DFT results

Calculations on the reaction O-H* + Zr(NMe2)4 → O-Zr(NMe2)3* + HNMe2 (Zr(NMe2)4 = tetrakis(dimethylamido)zirconium) at a full inhibitor layer of (dimethylamino)trimethylsilane (bound by SiMe3(NMe2) + H* → SiC3H9* + C2H7N; 3.0 per nm²), less one molecule per cell, on hydroxylated m-ZrO2(-111) with 4.5 × 10¹⁴ bridging OH/cm² (A = 1.33 nm², P = 10 Pa) with transition-state theory on optB88-vdW//r2SCAN+rVV10 (remark: not checked against measurements; a higher saddle may lie on the way; an unconfirmed saddle; with estimated vibrations) yield an Arrhenius activation energy for reaction from the adsorbed state (250 °C) of 0.53 eV, a common logarithm of the forward reaction rate coefficient (per second, from the adsorbed state) at 250 °C of 7.9, a log k_b (base 10, backward reaction, s⁻¹) at 250 °C of 3.7 and a log10 of the reactive sticking coefficient at 250 °C of -4.3.
Calculations on the reaction MoO2Cl2 → MoO2Cl* + Cl* on bare Cu(111) (0.88 nm² cell, gas at 10 Pa) with transition-state theory on rev-vdW-DF2//r2SCAN+rVV10 (remark: this method missed its lab check on sticking probabilities) yield an Arrhenius activation energy for reaction from the adsorbed state (250 °C) of 0.12 eV, a common logarithm of the forward reaction rate coefficient (per second, from the adsorbed state) at 250 °C of 11.0, a log k_b (base 10, backward reaction, s⁻¹) at 250 °C of 7.9 and a log10 of the forward turnover frequency in s⁻¹ at 250 °C, neglecting the reverse reaction of 4.2.
With transition-state theory on r2SCAN+rVV10, we obtain for the reaction Hf(NMe2)4 → C8H23HfN4* + H* (by C-H scission; Hf(NMe2)4 = tetrakis(dimethylamido)hafnium) at a full inhibitor layer of bis(dimethylamino)dimethylsilane (bound by SiMe2(NMe2)2 → SiC6H17N2* + ½ H2; 1.9 per nm²), less one molecule per cell, on bare Ru(0001) (1.57 nm² cell, gas at 10 Pa) (remark: not checked against measurements; an unconfirmed saddle; with estimated vibrations) an Arrhenius activation energy for reaction from the adsorbed state (250 °C) of 0.25 eV, a log10(A / s⁻¹) for the reaction from the adsorbed state at 250 °C of 8.6, a common logarithm of the forward reaction rate coefficient (per second, from the adsorbed state) at 250 °C of 6.2, a log k_b (base 10, backward reaction, s⁻¹) at 250 °C of 3.0 and a log10 of the reactive sticking coefficient at 250 °C of -2.5.
Calculations on the reaction O-H* + SiMe3(NHSiMe3) → O-SiMe3* + SiMe3(NH2) (SiMe3(NHSiMe3) = hexamethyldisilazane) on a-HfO2 (6.7 OH/nm²) (A = 1.19 nm², P = 10 Pa) with transition-state theory on r2SCAN+rVV10 (remark: this method missed its lab check on sticking probabilities; a lower path may exist; one patch of a glass that a learned potential made) yield an Arrhenius activation energy for reaction from the adsorbed state (250 °C) of 1.04 eV, a log10(A / s⁻¹) for the reaction from the adsorbed state at 250 °C of 11.5, a common logarithm of the forward reaction rate coefficient (per second, from the adsorbed state) at 250 °C of 1.5, a log k_b (base 10, backward reaction, s⁻¹) at 250 °C of -2.3 and a log10 of the reactive sticking coefficient at 250 °C of -7.8.
Calculations on the reaction O-H* + HfCpCl3 → O-Hf(C5H5)Cl2* + HCl (HfCpCl3 = trichloro(cyclopentadienyl)hafnium) on beta-Si3N4 (0001) with 6.0 OH and 6.0 NH groups per nm² (A = 1.50 nm², P = 10 Pa) with transition-state theory on r2SCAN+rVV10 (remark: this method missed its lab check on sticking probabilities; includes a surface proton's move; the slab has a lower form) yield an Arrhenius activation energy for reaction from the adsorbed state (250 °C) of 1.00 eV, a log10(A / s⁻¹) for the reaction from the adsorbed state at 250 °C of 13.1 and a common logarithm of the forward reaction rate coefficient (per second, from the adsorbed state) at 250 °C of 3.4.
Calculations on the reaction phenol → OPh* + H* (by O-H scission) on bare W(110) (1.13 nm² cell, gas at 10 Pa) with transition-state theory on r2SCAN+rVV10 (remark: this method missed its lab check on sticking probabilities) yield an Arrhenius activation energy for reaction from the adsorbed state (250 °C) of 0.20 eV, a log10(A / s⁻¹) for the reaction from the adsorbed state at 250 °C of 13.0, a common logarithm of the forward reaction rate coefficient (per second, from the adsorbed state) at 250 °C of 11.1, a log k_b (base 10, backward reaction, s⁻¹) at 250 °C of -0.7 and a log10 of the reactive sticking coefficient at 250 °C of 0.0.
With transition-state theory on HSE06-D3(BJ)//r2SCAN+rVV10, we obtain for the reaction MoO2Cl* + H2 → MoHO2* + HCl on amorphous Ta2O5 (4.7 OH per nm²) that has undergone O-H* + MoO2Cl2 → O-MoO2Cl* + HCl (A = 1.27 nm², P = 10 Pa) (remark: not checked against measurements; one patch of a glass that a learned potential made; the precursor's own reaction is doubtful; the reference surface relaxed to a lower form; the slab has a lower form) an Arrhenius activation energy for reaction from the adsorbed state (250 °C) of 1.37 eV, a common logarithm of the forward reaction rate coefficient (per second, from the adsorbed state) at 250 °C of -3.1, a log k_b (base 10, backward reaction, s⁻¹) at 250 °C of 8.7, an E_a for desorption of the gaseous product (Arrhenius, 250 °C) of 0.35 eV, a log10 of the first-order rate constant for desorption of the gaseous product in s⁻¹ at 250 °C of 11.7 and a log10 of the reactive sticking coefficient at 250 °C of -15.9.
With transition-state theory on rev-vdW-DF2//r2SCAN+rVV10, we obtain for the reaction O-H* + Ru(tmm)(CO)3 → O-Ru(CO)3(tmm·H)* (Ru(tmm)(CO)3 = tricarbonyl(trimethylenemethane)ruthenium) at a full inhibitor layer of butylphosphonic acid (bound by BuPO3H2 + OH* → PC4H10O3* + H2O; 1.4 per nm²) on amorphous WO3 with 4.1 OH per nm² (a model of tungsten's native oxide) (1.46 nm² cell, gas at 10 Pa) (remark: not checked against measurements; one patch of a glass that a learned potential made; with estimated vibrations) an Arrhenius activation energy for reaction from the adsorbed state (250 °C) of 0.70 eV, a common logarithm of the forward reaction rate coefficient (per second, from the adsorbed state) at 250 °C of 5.8, a log k_b (base 10, backward reaction, s⁻¹) at 250 °C of 5.6 and a log10 of the forward turnover frequency in s⁻¹ at 250 °C, neglecting the reverse reaction of -2.6.
Calculations on the reaction [C5H7O2]* + Mo(PhEt)2 → [C5H7O2]Mo(PhEt)* + PhEt (Mo(PhEt)2 = bis(ethylbenzene)molybdenum) at a full inhibitor layer of acetylacetone (enol) (bound by Hacac + OH* → C5H7O2* + H2O; 3.6 per nm²), less one molecule per cell, on a-Al2O3 (7.2 OH/nm²) (A = 1.11 nm², P = 10 Pa) with transition-state theory on rev-vdW-DF2//r2SCAN+rVV10 (remark: not checked against measurements; a lower path may exist; crowded by its periodic images; from a constrained structure, not a true saddle; one patch of a glass that a learned potential made; the slab has a lower form; with estimated vibrations) yield an Arrhenius activation energy for reaction from the adsorbed state (250 °C) of 2.99 eV and a common logarithm of the forward reaction rate coefficient (per second, from the adsorbed state) at 250 °C of -16.6.
With transition-state theory on ωB97M-V//r2SCAN+rVV10, we obtain for the reaction O-H* + RuO4 → O-RuO3(OH)* on amorphous TiO2 with 4.1 OH per nm² (1.46 nm² cell, gas at 10 Pa) (remark: r2SCAN+rVV10 missed its lab check on sticking probabilities; one patch of a glass that a learned potential made) an Arrhenius activation energy for reaction from the adsorbed state (250 °C) of 1.51 eV, a common logarithm of the forward reaction rate coefficient (per second, from the adsorbed state) at 250 °C of -3.1 and a log10 of the forward turnover frequency in s⁻¹ at 250 °C, neglecting the reverse reaction of -10.4.
Calculations on the reaction MoO2Cl2 → MoO2Cl* + Cl* at a full inhibitor layer of diethyl sulfide (bound by Et2S → C2H5S* + C2H5*; 2.2 per nm²) on clean TiN(100) surface (A = 1.78 nm², P = 10 Pa) with transition-state theory on rev-vdW-DF2//r2SCAN+rVV10 (remark: not checked against measurements; its electronic state is in doubt; with estimated vibrations) yield an Arrhenius activation energy for reaction from the adsorbed state (400 °C) of 1.03 eV, a common logarithm of the forward reaction rate coefficient (per second, from the adsorbed state) at 400 °C of 5.5, a log k_b (base 10, backward reaction, s⁻¹) at 400 °C of 3.2 and a log10 of the forward turnover frequency in s⁻¹ at 400 °C, neglecting the reverse reaction of 4.1.
With transition-state theory on ωB97M-V//r2SCAN+rVV10, we obtain for the reaction O-H* + MoOF4 → O-MoOF3* + HF on native oxide of molybdenum, modeled as amorphous MoO3 with 4.1 OH per nm² (A = 1.46 nm², P = 10 Pa) (remark: r2SCAN+rVV10 missed its lab check on sticking probabilities; a lower path may exist; from a constrained structure, not a true saddle; one patch of a glass that a learned potential made; with estimated vibrations) an Arrhenius activation energy for reaction from the adsorbed state (250 °C) of 0.79 eV, a common logarithm of the forward reaction rate coefficient (per second, from the adsorbed state) at 250 °C of 5.4 and a log10 of the reactive sticking coefficient at 250 °C of -5.1.
Calculations on the reaction O-H* + MoCl5 → O-MoCl4* + HCl on hydroxylated α-cristobalite SiO2(101) (4.9 single silanols/nm²) (A = 1.63 nm², P = 10 Pa) with transition-state theory on HSE06-D3(BJ)//r2SCAN+rVV10 (remark: r2SCAN+rVV10 missed its lab check on sticking probabilities; a higher saddle may lie on the way; includes a surface proton's move) yield an Arrhenius activation energy for reaction from the adsorbed state (250 °C) of 0.02 eV and a common logarithm of the forward reaction rate coefficient (per second, from the adsorbed state) at 250 °C of 12.4.
Calculations on the reaction MoO2Cl2 → MoO2Cl* + Cl* at a full inhibitor layer of 3-hexyne (bound by hexyne → C6H9* + H*; 2.6 per nm²), less one molecule per cell, on pristine C54-TiSi2(001) (A = 1.57 nm², P = 10 Pa) with transition-state theory on optB88-vdW//r2SCAN+rVV10 (remark: not checked against measurements; its electronic state is in doubt; the slab has a lower form; with estimated vibrations) yield an Arrhenius activation energy for reaction from the adsorbed state (400 °C) of 1.23 eV, a common logarithm of the forward reaction rate coefficient (per second, from the adsorbed state) at 400 °C of 4.0 and a log10 of the forward turnover frequency in s⁻¹ at 400 °C, neglecting the reverse reaction of 3.8.
With transition-state theory on r2SCAN+rVV10, we obtain for the reaction C5HF6O2* + H2 → Hhfac + H* at a full inhibitor layer of hexafluoroacetylacetone (enol) (bound by Hhfac → C5HO2F6* + ½ H2; 2.6 per nm²) on bare Mo(110) (1.54 nm² cell, gas at 10 Pa) (remark: this method missed its lab check on layers' densities and losses) an Arrhenius activation energy for reaction from the adsorbed state (250 °C) of 1.26 eV, a log10(A / s⁻¹) for the reaction from the adsorbed state at 250 °C of 12.3, a common logarithm of the forward reaction rate coefficient (per second, from the adsorbed state) at 250 °C of 0.2, a log k_b (base 10, backward reaction, s⁻¹) at 250 °C of 4.6, an E_a for desorption of the gaseous product (Arrhenius, 250 °C) of 3.23 eV and a log10(ν_des / s⁻¹) of the gaseous product at 250 °C of 21.0.
With transition-state theory on optB88-vdW//r2SCAN+rVV10, we obtain for the reaction Ru(tmm)(CO)3 → Ru(tmm)(CO)2* + CO* (Ru(tmm)(CO)3 = tricarbonyl(trimethylenemethane)ruthenium) at a full inhibitor layer of aniline (bound by aniline → C6H6N* + H*; 2.7 per nm²) on bare NiSi(010), in the setting Pnma, whose b is the shortest axis (1.13 nm² cell, gas at 10 Pa) (remark: not checked against measurements; from a constrained structure, not a true saddle; the slab has a lower form; with estimated vibrations) an Arrhenius activation energy for reaction from the adsorbed state (250 °C) of 1.41 eV, a common logarithm of the forward reaction rate coefficient (per second, from the adsorbed state) at 250 °C of -2.6, a log k_b (base 10, backward reaction, s⁻¹) at 250 °C of 11.1 and a log10 of the forward turnover frequency in s⁻¹ at 250 °C, neglecting the reverse reaction of -7.7.
Calculations on the reaction O-H* + Hf(NMe2)4 → O-Hf(NMe2)3* + HNMe2 (Hf(NMe2)4 = tetrakis(dimethylamido)hafnium) at a full inhibitor layer of (dimethylamino)trimethylsilane (bound by SiMe3(NMe2) + H* → SiC3H9* + C2H7N; 3.4 per nm²), less one molecule per cell, on a-InGaZnO4 (6.9 OH/nm²) (A = 1.16 nm², P = 10 Pa) with transition-state theory on HSE06-D3(BJ)//r2SCAN+rVV10 (remark: not checked against measurements; one patch of a glass that a learned potential made; the slab has a lower form; with estimated vibrations) yield an Arrhenius activation energy for reaction from the adsorbed state (250 °C) of 1.12 eV, a common logarithm of the forward reaction rate coefficient (per second, from the adsorbed state) at 250 °C of -2.1, a log k_b (base 10, backward reaction, s⁻¹) at 250 °C of 7.2 and a log10 of the reactive sticking coefficient at 250 °C of -13.8.
With transition-state theory on ωB97M-V//r2SCAN+rVV10, we obtain for the reaction OH* + BuSH → SBu* + H2O (BuSH = butanethiol) on Si0.5Ge0.5(100), with OH on each dimer's Si and H on its Ge, on alternate sides of the row (A = 1.22 nm², P = 10 Pa) (remark: r2SCAN+rVV10 missed its lab check on sticking probabilities; one random arrangement of the alloy; with estimated vibrations) an Arrhenius activation energy for reaction from the adsorbed state (250 °C) of 1.44 eV, a common logarithm of the forward reaction rate coefficient (per second, from the adsorbed state) at 250 °C of -2.3, a log k_b (base 10, backward reaction, s⁻¹) at 250 °C of -0.4 and a log10 of the reactive sticking coefficient at 250 °C of -14.2.
With transition-state theory on r2SCAN+rVV10, we obtain for the reaction RuO3(OH)* + H2 → (RuO3(OH)·H2)* (with its H-H bond parted) on Cu2O(100) with 5.6 bridging OH per nm² (a model of copper's native oxide), carrying the product of O-H* + RuO4 → O-RuO3(OH)* (A = 1.43 nm², P = 10 Pa) (remark: not checked against measurements; the precursor's own reaction is doubtful) an Arrhenius activation energy for reaction from the adsorbed state (250 °C) of 0.60 eV, a log10(A / s⁻¹) for the reaction from the adsorbed state at 250 °C of 10.8, a common logarithm of the forward reaction rate coefficient (per second, from the adsorbed state) at 250 °C of 5.0, a log k_b (base 10, backward reaction, s⁻¹) at 250 °C of -12.6 and a log10 of the reactive sticking coefficient at 250 °C of -7.9.